Simulation summary

Au1 Mo1 Ti2 in No. 225; DFT (LDA); cell volume per atom: 15.2 Å^3/atom
F1 Ge1 Sr1 in No. 166; DFT-PBEsol; hole eff. mass (directional harmonic avg.): 0.979 m_e; G_VRH: 36.55 GPa; E_VRH: 90.94 GPa; isotropic Poisson ratio (VRH): 0.244; polycrystalline longitudinal sound velocity: 4.712 km s⁻¹
Ir1 Mg1 Ta1 Zn1 in No. 216; PET-OMAD-S (machine-learned potential); G_VRH: 55.72 GPa; E_VRH: 151.0 GPa; C11: 204.2 GPa; C12: 157.9 GPa; C44: 98.94 GPa; isotropic Poisson ratio (VRH): 0.355
Co1 Cu3 in No. 166; EAM (force field) (remark: without LO-TO splitting); highest-frequency Γ mode without LO–TO splitting: 265 cm-1
Cd3Hg3Se2Te3S in Cm; r²SCAN+rVV10; formation energy from the elements: -0.40 eV per atom
silver tetraiodocadmate in No. 111; TM; hole eff. mass (directional harmonic avg.): 0.610 m_e
Al2 S1 Se2 in No. 9, ε_biax = -2% in the (010) plane; DFT-r2SCAN (remark: without LO-TO splitting); highest-frequency Γ mode without LO–TO splitting: 495 cm-1
Hf3 S4 Se2 in No. 8; r²SCAN+D3(BJ); formation energy from the elements: -1.78 eV per atom
ZnGa2HfN4 in I-42m; DFT-PBEsol; cell volume per atom: 12.3 Å^3/atom
Mo1 P3 Ta1 Ti1 in No. 146; TM; density of states within about 0.2 eV of the Fermi energy: 0.153 states/eV per atom
MgTiCuIn in P4mm; DFT-PBEsol; C13: 63.55 GPa; C33: 113.5 GPa; C44: 54.29 GPa; directionally averaged bare plasma frequency: 3.441 eV; ħω_p,ab: 3.558 eV; bare c-axis plasma frequency ωp,c: 3.195 eV
Ca2 Si1 Te4 in No. 121; DFT (LDA); cell volume per atom: 36.4 Å^3/atom
Ca1 Ni2 Si1 in No. 194; DFT-HSE06; density of states within about 0.2 eV of the Fermi energy: 0.400 states/eV per atom
Ta4ZnAlN2 in P-6m2; r²SCAN+D3(BJ)-ATM+SOC; cell volume per atom: 13.6 Å^3/atom
Cu2 La1 O4 Sc1 in No. 164, keeping the YScCu2O4 lattice; DFT-r2SCAN; mean nearest-neighbour distance: 1.884 angstrom; mean distance between the lanthanum site and the 6 closest atoms: 2.317 angstrom
Au1 Ca1 P1 in No. 194; DFT-r2SCAN (remark: without LO-TO splitting); highest-frequency Γ mode without LO–TO splitting: 239 cm-1